Calculated properties

Y4LuP5 (space group I4/m)
functional: HSE06 hybrid DFT
calculated band gap: 0.00 eV

MgInGaSiO6 (space group R3)
functional: HSE06 hybrid DFT
calculated band gap: 4.80 eV

Sc6Sn2C (space group P-3m1), keeping the Sc6Sn2O lattice
functional: DFT (PBEsol)
calculated band gap: 0.00 eV

Na2AgAuTe2 (space group Ama2)
functional: DFT (PBEsol)
calculated band gap: 0.00 eV

CS14 (space group R-3m), biaxially strained by +3% in the (0001) plane, cell otherwise fixed
functional: HSE06+D3
calculated band gap: 3.66 eV

Rb2SiAsP (space group Ima2), keeping the K2SiAsP lattice
functional: HSE12s
calculated band gap: 1.82 eV

Ca3Au2Mg2Sb4 (space group P-3m1)
functional: r2SCAN meta-GGA
calculated band gap: 0.00 eV

CO2 (space group P42/mnm), pressurized to 4 GPa
functional: CAM-B3LYP
calculated band gap: 11.65 eV